Simulation summary

When FeRuZn6 (Cmcm, orthorhombic) is calculated with HSE12s (remark: not the ground state; doubtful: it includes the strain energy of another functional's geometry), the mixing energy relative to RuZn3 and FeZn3 in the I4/mmm structure is -43.30 meV/atom.